Simulation summary

rupture of the Si–O bond in the SiF2-O moiety of the SiF2O(SiH2O) ring (a cluster mimicking strained SiO2) by H3PO4 in aqueous medium, 3 further explicit waters, etchant at 1 mol/L, an alternative to the lowest path found, associative path by r2SCAN-D4/SMD//B3LYP-D4 (remark: this method missed its lab check; rough, as a constrained structure stands in for a saddle) -> Gibbs free energy of activation ΔG‡ at 25 °C for the greatest climb from the reactants or any previously reached minimum 29.7 kJ mol⁻¹